Computed values

DFT (r2SCAN) gives cubic AuGaHf [#216] (temperature: 300 K) a 50% thermal conductivity accumulation frequency of 47 cm⁻¹ and a 90% thermal conductivity accumulation frequency of 101 cm⁻¹.